compound; symmetry; experiment; functional; result
tetragonal MgInAlGeAs4; I-4, tetragonal; -; HSE; calculated minimum direct band gap 1.17 eV
Bi4MgO9; P2/c; -; HSE; "calculated minimum direct band gap 2.68 eV; ρ 8.34 g/cm³; E_compound − E_competing phases 86 meV/atom"
orthorhombic GdTaO3; Amm2, orthorhombic; -; HSE; "calculated minimum direct band gap 2.47 eV; calculated band gap with SOC 2.35 eV"
tetragonal ZnGa2SiN4; I-4, tetragonal; -; HSE; "calculated minimum direct band gap 3.74 eV; ρ 5.56 g/cm³; E_compound − E_competing phases 37 meV/atom"
sperrylite (PtAs2); -; density = 10.58 g/cm³ (pyrite); HSE; "calculated minimum direct band gap 1.49 eV; ρ 10.71 g/cm³; E_compound − E_competing phases -363 meV/atom"
triclinic GaCCl6F; P-1, triclinic; -; HSE; calculated minimum direct band gap 6.03 eV
tetragonal ZnBe3Se4; I-42m, tetragonal; -; HSE; "calculated minimum direct band gap 3.53 eV; calculated band gap with SOC 3.38 eV; ρ 4.59 g/cm³; E_compound − E_competing phases 20 meV/atom"
Cu2HgSiSe4; I-42m; -; HSE; calculated minimum direct band gap 0.93 eV